Formula, Symmetry, Case, Method, Remark, Result
Ga on Ir's site in amorphous Ir45Ta55, -, mean over sites, PBEsol on r2SCAN geometries, not checked against measurements; a learned potential made the glass; only 2 sites gave a value; sites were chosen for an easy hop of the host's atom, binding energy to a neighbouring Ir vacancy (positive if they attract) -0.11 eV; barrier to hop into a neighbouring Ir vacancy 0.80 eV
alpha-cristobalite SiO2 (101) surface carrying 4.9 × 10¹⁴ single silanols/cm², -, "band of the bend of CH bonded to two C and Hf (the 5th highest in wavenumber of 6 such; 4 modes per cell) at the reacting site before the step O-Hf(C5H5)2Cl* + H2O → O-Hf(C5H5)2(OH)* + HCl (earlier: HfCp2Cl2 binds at O-H and loses Cl as HCl), cell area 1.6 nm²", rev-vdW-DF2, not checked against measurements, "infrared intensity (per cell, field normal to the surface) 44 km/mol"
amorphous indium-gallium oxide (1:5 In:Ga), -, "O atom (neighbours Ga at 1.78 Å (which has 5 O), Ga at 1.78 Å (4 O); 3.88 Å from the defect) at an O vacancy (charge 0; the missing O was bonded to 2 In and 2 Ga; nearest metals Ga at 1.0 Å, Ga at 2.2 Å, In at 2.2 Å, In at 2.8 Å and Ga at 3.2 Å), 1 eV smearing, energy calibration from the experimental ZnO peak position", r2SCAN with a full core hole, such values missed their lab check; a learned potential made the glass, onset of the O K-edge absorption (where the cross-section reaches 0.25 Mb) 531.66 eV; centroid of the O K-edge absorption (over 528 to 548 eV) 538.48 eV; peak energy of the O K-edge absorption (1st of 3 peaks) 533.4 eV; peak energy of the O K-edge absorption (2nd of 3 peaks) 537.7 eV; peak energy of the O K-edge absorption (3rd of 3 peaks) 544.7 eV
α-Al2O3, "R-3c, #167", "H interstitial complexed with F on the O site, total magnetization (μB): 0 for q = +2, 1 for q = +1, metastable minimum for q = +2", DD-r2SCAN, one charge is never the lowest (negative U); the pair isn't bound at some charges, transition level above valence band (+2/+1) 6.74 eV; transition level below conduction band (+2/+1) 3.41 eV
"H-covered Si(111) surface, apart from the reacting sites", -, "reaction F* + H* → HF(g) (recombinative desorption) at two neighbouring top atoms (Ge-F and Ge-H), 1.15 nm² surface cell", r2SCAN+rVV10, "this method missed its lab check on barriers; a state with two lone dangling bonds may have a lower, spin-polarized form", "activation barrier 1.84 eV; reverse barrier (from the adsorbed products) 0.11 eV; overall barrier (largest rise from any state to a later one, desorption included) 2.13 eV"
Cl elimination from adsorbed Nb(CH3)3Cl2 to adsorbed Nb(CH3)3Cl on Si-terminated NbSi2(10-12) already carrying 7.8 Cl/nm², -, surface cell area 1.53 nm², harmonic transition-state theory on RPBE//rev-vdW-DF2, "the surface itself rearranges; an adsorbed state may be short-lived; the layer has a lower arrangement that the search missed; the layer rearranges into a higher form than its reference, and a lower one may exist; may be too fast, as any rise to the separated fragments isn't counted; the reactant is unbound in this method, so this means little", log10 of the forward rate constant in s⁻¹ (200 °C) -51.7; log10 of the forward rate constant in s⁻¹ (300 °C) -41.1; log10 of the forward rate constant in s⁻¹ (400 °C) -33.7
"dissociation of adsorbed TiF4 into adsorbed TiF3 and F on the H-covered, Al-terminated Al3Ti(110) surface (17.1 H nm⁻²)", -, surface cell area 1.4 nm², rev-vdW-DF2, "this method missed its lab check on clean surfaces' barriers; the layer rearranges into a higher form than its reference, and a lower one may exist; the search may have missed a lower arrangement of the layer; it binds differently on the clean surface", "energy of the transition state less that on the clean surface, both relative to the gas 0.73 eV"
amorphous indium-zinc oxide (2:1 In:Zn), -, "O atom (bonded to 4 In; 3.77 Å from the defect) at an O vacancy (charge +2; the missing O was bonded to 3 In; nearest metals In at 2.1 Å, In at 2.5 Å, In at 2.8 Å, Zn at 3.0 Å and Zn at 3.3 Å)", DFT-r2SCAN, such values missed their lab check; a learned potential made the glass; includes a lasting rearrangement of the glass, quadrupole coupling C_Q of ¹⁷O 3.19 MHz; field-gradient asymmetry η 0.23